Q: What does r2SCAN+D4 give for cubic Hg(NO3)2 (Pa-3)?
A: The bulk modulus is 30 GPa.

Task: estimate the r2SCAN+rVV10 result for BiI3-type vanadium(III) bromide (remark: the magnetic order is undecided).
Answer: magnetic moment 0.00 μB per atom

Q: What does DFT-PBEsol give for LuAl26B54 (P6/mmm)?
A: The magnetic moment is 0.00 μB per atom.

Q: What does DFT (r2SCAN) give for orthorhombic FeSiN2 (Pna2_1)?
A: The volume is 10.3 Å³ per atom.

Q: What does DFT (r2SCAN) give for BaSrCa4Ru8Si8 (P4/mmm)?
A: The density is 5.45 g/cm³, the energy above competing phases is 21 meV/atom, the cohesive energy is 5.25 eV/atom and the states at Fermi level is 0.41 per eV per atom.

Q: What does r2SCAN+rVV10 give for the tetragonal AgCu2TaTe4(001) surface (P-42m)?
A: The surface energy is 0.48 J/m².

Q: What does DFT (r2SCAN) give for rhombohedral lead metagermanate (PbGeO3) (R-3)?
A: The calculated band gap is 3.55 eV.
Measurements on PbGeO3 (phase not stated) find an optical gap of 3.94 eV (powder, nanostructure, flower-like microstructures of nanorods 100-300 nm wide, optical absorption edge).

Task: estimate the r2SCAN+U ΔSCF, scaled to measurement result for rhombohedral K8Gd8O13N3H3 (R-3m).
Answer: estimated energy of Ce³⁺'s lowest 4f-5d absorption 1.62 eV

Q: What does DFT (LDA) give for trigonal GaTi36O18 (P3m1)?
A: The shear modulus is 107 GPa and the Young's modulus is 273 GPa.

Task: estimate the hybrid DFT (HSE06) result for tetragonal Sr5CaSi2O10 (P4/mcc).
Answer: density 4.59 g/cm³

Task: estimate the DFT-PBEsol result for orthorhombic Al7Zr18N12 (Pmma).
Answer: formation energy -1.43 eV per atom

Q: What does r2SCAN+rVV10 give for Mg2MnN2 (Immm)?
A: The volume is 11.3 Å³ per atom.

Q: What does r2SCAN+rVV10 give for Cs2Cu2MgI3Br3 (P21/m)?
A: The formation energy is -1.25 eV per atom.

Q: What does DFT (r2SCAN) give for the monoclinic Lu2ScAlO6(11-2) surface (P2_1/c) (against: InP)?
A: The semilocal ionisation energy is 7.09 eV and the semilocal electron affinity is 1.81 eV.

Q: What does hybrid DFT (HSE06) give for anti-Ruddlesden–Popper Ca4Bi2O?
A: The calculated band gap is 1.45 eV.

Task: estimate the DFT (r2SCAN) result for hexagonal CoSn (P6/mmm).
Answer: formation energy 0.05 eV per atom
Experimentally, it has a formation enthalpy of -7 kcal/mol (298 K).